HfNi5 (100) in F-43m (top layer a half-occupied layer of Ni, then 2 Ni) was studied in r²SCAN, where its surface energy equals 2.41 J/m². As on Si's site next to P on Si's site in zinc-blende SiGe in F-43m (an ordered alloy) was studied in HSE06 (remark: As_Si–P_Si can rearrange into a lower defect; shallow levels aren't counted), where its highest stable charge equals 2 e. Within HSE06, a neodymium-for-calcium substitution in ordered Sr0.25Ca0.75Te in Cmmm (site 2b at 0.5 0 0) (remark: 4f levels left out) is found to have a transition level above valence band (+1/0) of 2.12 eV and a transition level below conduction band (+1/0) of 0.19 eV. Within r2SCAN+rVV10, TlTmSe2 (10-14) in R-3m (top layer Se, then TlTm) (remark: 4f levels left out) is found to have a tensile surface stress averaged over directions of 0.5 N/m. A germanium-for-gallium substitution in beta-gallium oxide in C2/m (site 4i at 0.09 0 0.29) was studied in DD-RSH-CAM (remark: further charges may be stable), where its transition level above valence band (+1/0) equals 5.70 eV and its transition level below conduction band (+1/0) equals 0.03 eV. In experiments on Ga2O3 (β, C2/m), the defect level below the conduction band is 30 meV, or 0.03 eV (for Ge, donor, low donor concentration limit, approximate, temperature-dependent Hall effect) and the defect level below the conduction band is 17.5 meV, or 0.0175 eV (for Ge, donor). A complex of an aluminum-for-zinc substitution and a silicon-for-zinc substitution in wurtzite zinc oxide in P63mc was studied in HSE06, where its binding energy (positive if they attract) (Al_Zn(+1) + Si_Zn(+2) → Al_Zn–Si_Zn(+3)) equals -1.16 eV. Within r2SCAN+rVV10 with HSE06 band edges, a nitrogen-for-selenium substitution in calcium selenogallate in I422 is found to have a transition level above valence band (0/-1) of 0.66 eV and a transition level below conduction band (0/-1) of 1.97 eV. Within HSE06, a complex of a lutetium-for-hafnium substitution and a niobium-for-hafnium substitution in monoclinic hafnium oxide in P21/c is found to have a transition level above valence band (+1/0) of 0.28 eV, a transition level below conduction band (+1/0) of 5.41 eV, a transition level above valence band (0/-1) of 4.02 eV, a transition level below conduction band (0/-1) of 1.67 eV, a transition level above valence band (-1/-2) of 4.76 eV and a transition level below conduction band (-1/-2) of 0.93 eV. calcium nitride fluoride (100) in Fd-3m (top layer Ca, then NF, from the bulk band edges) was studied in HSE06, where its ionization potential equals 3.37 eV. A configurationally random alloy of Ba2Ta11Nb4O32 in R-3 was studied in r²SCAN, where its volume equals 12.8 Å³ per atom. Within r²SCAN, CuBe2GaS4 (102) in I-42m (top layer 2 S, then CuBe2GaS2) is found to have a filled surface states above valence top of 0.35 eV, an empty surface states below conduction bottom of 0.46 eV and a tensile surface stress averaged over directions of 0.5 N/m. An indium interstitial in strontium indium sulfide in Fddd (in the growth that favours it most) was studied in r2SCAN+rVV10 with HSE06 band edges (remark: further charges may be stable), where its formation energy with Fermi level in mid gap equals 0.51 eV. Within r²SCAN, ScAuAl4Ge2 (0001) in R-3m (top layer Al, then Au) is found to have a work function of 4.18 eV. Within r2SCAN with HSE06 band edges, a platinum vacancy in CuPt2S4 in P2/m (site 1h at 0.5 0.5 0.5) (remark: further charges may be stable) is found to have a unpaired electrons (charge 0) of 0.00 and a unpaired electrons (charge -1) of 1. O vacancy in Al4SnO7 in Pmn21 (site 4b at 0.15 0.2 0.66) was studied in HSE06 (remark: further charges may be stable), where its transition level above valence band (+2/0) equals 2.65 eV and its transition level below conduction band (+2/0) equals 2.02 eV. Within HSE06, Zn2GeSiAs4 (001) in I-4 (top layer a half-occupied layer of ZnGe, then 2 As, from the bulk band edges) is found to have an electron affinity of 3.17 eV.